Simulation summary

compound & symmetry & system & method & remark & result \\
\hline
orthorhombic WP$_{2}$ & - & cobalt-on-tungsten substitution, 1 in 12 & PBEsol & - & substitutional energy 1.3 eV \\
chalcopyrite CdSnAs$_{2}$ & - & manganese-on-cadmium substitution, 1 in 8 & PBEsol & - & net spin magnetization integrated over the cell 4.926 μ_B; largest on-site spin moment 3.989 μ_B \\
Pt2Se3Te & C2/m & Sb substituting for Pt (next to 5 Se and 1 Te), 1 in 12 & r2SCAN+rVV10 & - & a-axis length 12.57 angstrom; unit-cell edge length b 3.825 angstrom; lattice constant c 12.58 angstrom; average nearest-neighbor distance at the 6-coordinate dopant site 2.769 angstrom; ΔV/V (per-atom volumes) 2.751 % \\
Pt3Au & Pmmm & (110) surface, 4.6 Å film & r2SCAN & - & average nearest-neighbour interatomic distance 2.706 angstrom; slab thickness d between the centres of the outermost atoms 2.649 angstrom; shortest interatomic distance d$_{min}$ 2.648 angstrom \\
B5N4P & I-4 & - & LDA & doubtful: it includes the strain energy of another functional's geometry & formation energy per atom -1.0 eV per atom \\
Ir1 O8 V2 W1 & Imm2 & neutral oxygen monovacancy (site 4 of 4), 36-atom cell & r2SCAN & - & mean density of states in a window of roughly ±0.4 eV centred on E$_{F}$ 0.203 states/eV per atom; spin polarization near the Fermi level 78.76 %; net spin magnetization integrated over the cell 8.988 μ_B; largest on-site spin moment 1.466 μ_B \\
Fe1 W3 & Fm-3m & - & PBEsol & - & lowest optical phonon frequency at Γ (imaginary shown as negative) 154.9 cm^-1 \\
Au1 Bi1 & Fm-3m & - & HSE06 & - & theoretical band gap 0.0 eV \\